First-principles data

1. CuZnSe$_2$ in R3m, +2% (0001) biaxial strain: r2SCAN strain normal to the (0001) plane -1.673 %
2. TiVSi$_4$ in F222, -1% (100) biaxial strain: PBEsol density of states within about 0.2 eV of the Fermi level 0.308 states/eV per atom, energy relative to the unstrained cell 3.460 meV/atom, mean in-plane stress, positive in tension -4.409 GPa
3. Ca$_3$Zn$_4$As$_4$ in Immm, at a pressure of 5 GPa: PBEsol lattice constant a 3.906 Å, lattice constant b 8.010 Å, lattice constant c 13.09 Å, density 5.524 g/cm³, mean distance to the nearest neighbour 2.601 Å, shortest distance from As to its first shell of neighbours 2.447 Å
4. CsInO$_2$ in P6$_3$/mmc, at a pressure of 4 GPa: PBEsol lowest optical phonon at the zone centre (negative if imaginary) 48.55 cm⁻¹, mean electronic relative permittivity 4.675, long-wavelength refractive index (mean over directions) 2.162, birefringence (extraordinary less ordinary index) -0.064